CuMn3Sn2S8 [R3m] was studied in r2SCAN, where its n(Sn 5p) per atom summed over filled states equals 1.9, its n(S 3p) per atom summed over filled states equals 4.8 and its band center ε_3p − EF of occupied S states equals -3.67 eV.
Within r2SCAN, La9In5S21 [R3] is found to have a n(S 3p) per atom summed over filled states of 4.7 and an occupied S 3p band center relative to the valence band maximum of -1.80 eV.
MgMnAu4 [P4/mmm] was studied in r2SCAN, where its n(Mn 3d) per atom summed over filled states equals 5.5, its band center ε_3d − EF of occupied Mn states equals -3.32 eV, its n(Au 5d) per atom summed over filled states equals 9.8 and its band center ε_5d − EF of occupied Au states equals -4.65 eV.
Within r2SCAN, Hf2Pd5Pt5 [C2/m] is found to have a n(Hf 5d) per atom summed over filled states of 2.8, a band center ε_5d − EF of occupied Hf states of -3.48 eV, a n(Pd 4d) per atom summed over filled states of 9.3, a band center ε_4d − EF of occupied Pd states of -2.87 eV, a n(Pt 5d) per atom summed over filled states of 9.0 and a band center ε_5d − EF of occupied Pt states of -3.23 eV.
Within r2SCAN, RbLiNp2S4 [Cmcm] is found to have a n(Rb 4p) per atom summed over filled states of 6.0, an occupied Rb 4p band center relative to the valence band maximum of -11.51 eV, a n(Np 6d) per atom summed over filled states of 1.9, a n(Np 5f) per atom summed over filled states of 4.2, an occupied Np 5f band center relative to the valence band maximum of -0.72 eV and a n(S 3p) per atom summed over filled states of 4.8.
Cs3HIBr [P21/m] was studied in r²SCAN+rVV10, where its n(Br 4p) per atom summed over filled states equals 5.8 and its occupied Br 4p band center relative to the valence band maximum equals -2.53 eV.
Within r2SCAN, WTe3O12 [P2] is found to have a n(W 5d) per atom summed over filled states of 3.0, an occupied W 5d band center relative to the valence band maximum of -4.06 eV, a n(Te 5s) per atom summed over filled states of 0.7, an occupied Te 5s band center relative to the valence band maximum of -9.81 eV, a n(Te 5p) per atom summed over filled states of 1.3 and an occupied Te 5p band center relative to the valence band maximum of -5.51 eV.
Within r²SCAN+rVV10, CsNiScS3 [P21/m] is found to have a n(Cs 5p) per atom summed over filled states of 6.0, a band center ε_5p − EF of occupied Cs states of -8.43 eV, a n(Ni 3d) per atom summed over filled states of 8.6, a band center ε_3d − EF of occupied Ni states of -2.47 eV, a n(Sc 3d) per atom summed over filled states of 1.6 and a n(S 3p) per atom summed over filled states of 4.9.
Hf6AlSn2 [P-62m] was studied in r2SCAN, where its n(Hf 5d) per atom summed over filled states equals 3.1, its band center ε_5d − EF of occupied Hf states equals -1.49 eV, its n(Al 3p) per atom summed over filled states equals 2.5, its band center ε_3p − EF of occupied Al states equals -2.20 eV, its n(Sn 5s) per atom summed over filled states equals 1.3 and its band center ε_5s − EF of occupied Sn states equals -7.97 eV.
Ni2PdO4 [Cmmm] was studied in r²SCAN+U, where its n(Ni 3d) per atom summed over filled states equals 8.2, its occupied Ni 3d band center relative to the valence band maximum equals -2.68 eV, its n(Pd 4d) per atom summed over filled states equals 7.9, its occupied Pd 4d band center relative to the valence band maximum equals -3.72 eV, its n(O 2p) per atom summed over filled states equals 5.0 and its occupied O 2p band center relative to the valence band maximum equals -3.20 eV.
Within r2SCAN, DyIrGe [Pnma] is found to have a n(Ge 4p) per atom summed over filled states of 2.9 and a band center ε_4p − EF of occupied Ge states of -3.63 eV.
Within r2SCAN, Sc2CuAl [Fm-3m] is found to have a n(Sc 3d) per atom summed over filled states of 1.9, a band center ε_3d − EF of occupied Sc states of -1.78 eV, a n(Cu 3d) per atom summed over filled states of 9.7, a band center ε_3d − EF of occupied Cu states of -3.09 eV, a n(Al 3p) per atom summed over filled states of 2.9 and a band center ε_3p − EF of occupied Al states of -2.07 eV.
Sr2Ga3Al4Sn [P-4m2] was studied in r2SCAN, where its n(Ga 4s) per atom summed over filled states equals 1.1, its band center ε_4s − EF of occupied Ga states equals -6.78 eV, its n(Ga 4p) per atom summed over filled states equals 2.6, its band center ε_4p − EF of occupied Ga states equals -3.14 eV, its n(Al 3p) per atom summed over filled states equals 2.2 and its band center ε_3p − EF of occupied Al states equals -3.73 eV.
Within r2SCAN, VGa12Al6 [R-3] is found to have a n(Al 3p) per atom summed over filled states of 2.0 and a band center ε_3p − EF of occupied Al states of -4.33 eV.
Within r²SCAN+rVV10, C9H8CuN4O3 [P-1] is found to have a n(N 2p) per atom summed over filled states of 3.3, an occupied N 2p band center relative to the valence band maximum of -4.91 eV, a n(H 1s) per atom summed over filled states of 0.6 and an occupied H 1s band center relative to the valence band maximum of -6.08 eV.
Within r2SCAN, LaPt4B [P6/mmm] is found to have a n(B 2p) per atom summed over filled states of 2.5 and a band center ε_2p − EF of occupied B states of -5.29 eV.
BaRhRuO6 [P312] was studied in r2SCAN, where its n(Ba 5p) per atom summed over filled states equals 5.9, its occupied Ba 5p band center relative to the valence band maximum equals -11.42 eV, its n(Rh 4d) per atom summed over filled states equals 6.8, its occupied Rh 4d band center relative to the valence band maximum equals -3.84 eV, its n(Ru 4d) per atom summed over filled states equals 5.5 and its occupied Ru 4d band center relative to the valence band maximum equals -4.74 eV.
Within r²SCAN+rVV10, Er5Sb3 [P63/mcm] is found to have a n(Er 5d) per atom summed over filled states of 2.2, a band center ε_5d − EF of occupied Er states of -2.14 eV, a n(Sb 5s) per atom summed over filled states of 1.4, a band center ε_5s − EF of occupied Sb states of -10.14 eV, a n(Sb 5p) per atom summed over filled states of 3.7 and a band center ε_5p − EF of occupied Sb states of -3.41 eV.
Within r2SCAN, Sc2Pd4CuSn [R-3m] is found to have a n(Sn 5s) per atom summed over filled states of 1.4, a band center ε_5s − EF of occupied Sn states of -8.06 eV, a n(Sn 5p) per atom summed over filled states of 3.1 and a band center ε_5p − EF of occupied Sn states of -3.30 eV.
Pd5Cu2Au [I4/mmm] was studied in r2SCAN, where its n(Pd 4d) per atom summed over filled states equals 9.4, its band center ε_4d − EF of occupied Pd states equals -2.51 eV, its n(Cu 3d) per atom summed over filled states equals 9.8, its band center ε_3d − EF of occupied Cu states equals -2.06 eV, its n(Au 5d) per atom summed over filled states equals 9.7 and its band center ε_5d − EF of occupied Au states equals -4.41 eV.
PbCd2HfO6 [R3] was studied in r2SCAN, where its n(Hf 5d) per atom summed over filled states equals 1.7, its occupied Hf 5d band center relative to the valence band maximum equals -2.92 eV, its n(O 2p) per atom summed over filled states equals 5.1 and its occupied O 2p band center relative to the valence band maximum equals -1.86 eV.
Pd4CuIn3 [P4/mmm] was studied in r2SCAN, where its n(In 5p) per atom summed over filled states equals 2.1 and its band center ε_5p − EF of occupied In states equals -3.93 eV.
BaNi6As2 [P4/mmm] was studied in r2SCAN, where its n(Ba 5p) per atom summed over filled states equals 6.0, its band center ε_5p − EF of occupied Ba states equals -13.90 eV, its n(Ni 3d) per atom summed over filled states equals 8.9, its band center ε_3d − EF of occupied Ni states equals -1.89 eV, its n(As 4s) per atom summed over filled states equals 1.7 and its band center ε_4s − EF of occupied As states equals -11.61 eV.
Within r²SCAN+rVV10, InGe6Te8 [R-3] is found to have a n(Te 5s) per atom summed over filled states of 1.8, a band center ε_5s − EF of occupied Te states of -10.88 eV, a n(Te 5p) per atom summed over filled states of 4.1 and a band center ε_5p − EF of occupied Te states of -2.47 eV.
Within r2SCAN, TlHgGaF6 [P312] is found to have a n(Tl 6s) per atom summed over filled states of 1.9, an occupied Tl 6s band center relative to the valence band maximum of -1.46 eV, a n(Tl 6p) per atom summed over filled states of 0.3, an occupied Tl 6p band center relative to the valence band maximum of -3.04 eV, a n(Hg 5d) per atom summed over filled states of 9.9 and an occupied Hg 5d band center relative to the valence band maximum of -4.30 eV.
Within r2SCAN, Ba2Rh5Si4 [Fmmm] is found to have a n(Ba 5p) per atom summed over filled states of 6.0, a band center ε_5p − EF of occupied Ba states of -13.50 eV, a n(Rh 4d) per atom summed over filled states of 8.5, a band center ε_4d − EF of occupied Rh states of -3.12 eV, a n(Si 3p) per atom summed over filled states of 2.8 and a band center ε_3p − EF of occupied Si states of -3.85 eV.
Within r²SCAN+rVV10, Cs2MgNp2S6 [C2/m] is found to have a n(Cs 5p) per atom summed over filled states of 6.0, an occupied Cs 5p band center relative to the valence band maximum of -8.25 eV, a n(Np 6d) per atom summed over filled states of 2.3, a n(Np 5f) per atom summed over filled states of 3.9, an occupied Np 5f band center relative to the valence band maximum of -0.66 eV and a n(S 3p) per atom summed over filled states of 4.8.
CsPbBrF2 [Cmcm] was studied in r2SCAN, where its n(Cs 5p) per atom summed over filled states equals 6.0, its occupied Cs 5p band center relative to the valence band maximum equals -6.23 eV, its n(Pb 6s) per atom summed over filled states equals 1.8, its occupied Pb 6s band center relative to the valence band maximum equals -5.54 eV, its n(Pb 6p) per atom summed over filled states equals 0.8 and its occupied Pb 6p band center relative to the valence band maximum equals -3.06 eV.
Within r²SCAN+rVV10, Ba2MnTe3 [Pnma] is found to have a n(Te 5p) per atom summed over filled states of 5.3 and an occupied Te 5p band center relative to the valence band maximum of -1.68 eV.
Sr2LaIrO6 [P21/c] was studied in r2SCAN, where its n(O 2p) per atom summed over filled states equals 5.0 and its band center ε_2p − EF of occupied O states equals -3.45 eV.
C8H9NO3 [P-1] was studied in r²SCAN+rVV10, where its n(N 2p) per atom summed over filled states equals 3.7 and its occupied N 2p band center relative to the valence band maximum equals -6.14 eV.
Within r²SCAN+rVV10, Tl3Ce3HfS8 [R-3m] is found to have a n(Hf 5d) per atom summed over filled states of 2.5, a n(S 3p) per atom summed over filled states of 4.6 and an occupied S 3p band center relative to the valence band maximum of -3.31 eV.